Simulation summary

| Compound | Space group | System | Method | Maximum host-atom displacement [Å] |
|---|---|---|---|---|
| ordered Zr0.75Ti0.25O2 | I-42m | neutral Ti self-interstitial (Ti_i), 24-atom cell | PBEsol | 0.241 |
| Co3NiSi8 | I4/mmm | neutral Si interstitial, 24-atom cell | PBEsol | 1.973 |
| 2H-WS2 | - | neutral S self-interstitial (S_i), 24-atom cell | rev-vdW-DF2 | 0.984 |
| Sc2InAlO6 | R3 | neutral Sc interstitial, 40-atom cell | PBEsol | 0.752 |
| 2H-GaS | - | neutral Ga self-interstitial (Ga_i), 32-atom cell | PBE+D3(BJ) | 0.192 |
| tetragonal WO3 | P4/nmm | neutral O vacancy (VO) (next to 1 W), 32-atom cell | PBE | 0.445 |
| GaP | - | neutral H interstitial (H_i), 32-atom cell | PBEsol | 0.480 |
| wurtzite AlAs | P63mc | neutral As interstitial, 36-atom cell | PBEsol | 1.403 |
| W2C | Pbcn | neutral N interstitial, 24-atom cell | PBE | 0.151 |
| Ni | - | neutral N interstitial (N_i), 27-atom cell | PBE | 0.074 |
| wurtzite GaN | P63mc | neutral N interstitial, 36-atom cell | PBE | 0.656 |
| ordered W0.25Mo0.75N | P-6m2 | neutral H interstitial (H_i), 32-atom cell | PBE | 0.088 |
| In3Ga3PAs5 | P3m1 | neutral As self-interstitial (As_i), 36-atom cell | PBE | 1.296 |
| rutile VO2 | - | neutral B interstitial (B_i), 24-atom cell | PBEsol | 0.317 |
| ordered Mg0.5Zn0.5O | Cmmm | neutral Li interstitial (Li_i), 32-atom cell | PBE | 0.306 |
| W4S5Se3 | Pm | neutral W interstitial, 24-atom cell | PBE+D3(BJ) | 1.023 |
| Mg2CdZn2O5 | R3m | neutral Zn interstitial, 30-atom cell | PBE | 0.406 |
| ordered Ga0.5Al0.5N | P3m1 | neutral O interstitial (O_i), 48-atom cell | PBE | 0.542 |
| CsCl-type AuMg | - | neutral N interstitial (N_i), 32-atom cell | PBE | 0.564 |
| CaAg | Cmcm | neutral Ca self-interstitial (Ca_i), 24-atom cell | PBE | 2.879 |
| antifluorite Be2B | Fm-3m | neutral N interstitial (N_i), 48-atom cell | PBE | 2.095 |
| ordered Ge1.5Si1.5N4 | P-6 | neutral Cu interstitial (Cu_i), 28-atom cell | PBE | 0.278 |
| NaMnP | P4/nmm | neutral Li interstitial (Li_i), 24-atom cell | PBEsol | 1.602 |
| ordered Sc0.8Al0.2N | R-3m | neutral Li interstitial (Li_i), 40-atom cell | PBE | 0.263 |